DFT-LDA gives monoclinic HgPb3STe3 (space group Pm, #6) a calculated band gap of 0.68 eV.
SevenNet-0 (machine-learned potential) gives monoclinic Ga4Hf3Mo2Ti3 (space group C2/m, #12) a bulk modulus of 136 GPa.
HSE06 hybrid DFT gives stannite Cu2HgSe4Sn a calculated band gap of 0.34 eV. Measurements on Cu2HgSe4Sn (I-42m) find a band gap of 0.17 eV (tetragonal).
PET-MAD-S 1.6 (machine-learned potential) gives CdHgZnS3 (space group P3m1) an energy of formation of -0.66 eV per atom.
HSE03 predicts that tetragonal AlIr2Mg (space group P4/mmm, #123) has a density of states within about 0.2 eV of the Fermi level of 0.201 states/eV per atom, a mean Fermi velocity of 10.82 10⁵ m/s, a shear modulus (Hill average) of 120.1 GPa, a Young's modulus (Hill average) of 299.6 GPa, an elastic constant C11 of 363.1 GPa and an elastic constant C12 of 129.3 GPa.
DFT (PBEsol) predicts that rhombohedral GaLaNiPt (space group R3m, #160) has an elastic constant C33 of 133.0 GPa, an elastic constant C44 of 22.69 GPa, a Poisson's ratio (Hill average) of 0.348, a longitudinal speed of sound in a polycrystal of 3.788 km/s, a transverse speed of sound in a polycrystal of 1.827 km/s and an elastic Debye temperature of 228.5 K.
HSE06 hybrid DFT gives monoclinic GaIn3P2Sb2 (space group C2, #5) (+3% biaxial strain in the (100) plane) a volume of 29.2 Å³ per atom.
r2SCAN+SOC predicts that Zn5AuCu2 (space group I4/mmm) has an energy of formation of -0.10 eV per atom.
HSE06 hybrid DFT predicts that monoclinic CdLiNaO2 (space group C2/m, #12) (+2.25% biaxial strain in the (001) plane) has a volume of 13.4 Å³ per atom.
r2SCAN meta-GGA predicts that rhombohedral CdHg4S3Te2 (space group R3m, #160) (remark: without LO-TO splitting) has a top optical phonon of 270 cm⁻¹.
DFT (PBEsol) predicts that Ga5AsSb4 (space group I-4m2) has an elastic constant C44 of 40.38 GPa, a Poisson's ratio (Hill average) of 0.253, a Vickers hardness (empirical estimate) of 4.834 GPa, a longitudinal speed of sound in a polycrystal of 4.181 km/s, a transverse speed of sound in a polycrystal of 2.405 km/s and an elastic Debye temperature of 264.0 K.
r2SCAN meta-GGA predicts that rhombohedral B2GeO6Pb (space group R-3, #148) has a mean electron mass of 0.58 electron masses.
MACE-MPA-0 (machine-learned potential) predicts that SnGe7Si4 (space group P1) (+0.8% biaxial strain in the (001) plane) has an energy relative to the unstrained cell of 1.340 meV/atom and a mean in-plane stress, positive in tension of 1.150 GPa.
HSE06 hybrid DFT gives orthorhombic Mn2STe (space group Pmn21, #31) (at 1.5 GPa) a largest spin moment on one atom of 4.541 μB.
HISS predicts that C15 TaV2 (space group Fd-3m, #227) (+1.6% biaxial strain in the (111) plane, other dimensions held) has a calculated band gap of 0.00 eV. Measurements on unstrained TaV2 (C-15, Fd-3m) find a band gap of 0 eV (a metal, no gap).
MACE-MPA-0 (machine-learned potential) predicts that tetragonal HfMnRhTi (space group P4mm, #99) has a volume of 15.2 Å³ per atom.
PBEsol+U+SOC gives tetragonal CoFeLaP2 (space group I-4m2, #119) a density of states within about 0.2 eV of the Fermi level of 0.510 states/eV per atom.
DFT (PBEsol) predicts that BaMg2Ag3 (space group P6/mmm) has a density of states within about 0.4 eV of the Fermi level of 0.491 states/eV per atom and a highest zone-centre vibration of the computed cell of 255.0 cm⁻¹.
rMS-RPBEl gives tetragonal Pd2SrZr (space group P4/mmm, #123) (-1% biaxial strain in the (001) plane) a calculated band gap of 0.00 eV.
HSE06 hybrid DFT predicts that tetragonal AlMnSn (space group P42/mmc, #131) (remark: doubtful) has an energy of formation of 0.10 eV per atom.
SG4 gives orthorhombic RuZr5 (space group Cmmm, #65) a calculated band gap of 0.00 eV.
MACE-MPA-0 (machine-learned potential) predicts that monoclinic Li2Na2O4Ti (space group C2/m, #12) has a volume of 11.5 Å³ per atom.
r2SCAN meta-GGA gives monoclinic GaN2Zr (space group C2/m, #12) (remark: doubtful: the k-mesh, or the interpolation on it, may be too coarse) a highest zone-centre vibration of the computed cell of 579.8 cm⁻¹.
HISS+SOC gives Hg2Zn2SSe3 (space group R3m) a calculated smallest direct gap of 0.854 eV and a hole mass (harmonic mean over directions) of 0.209 m_e.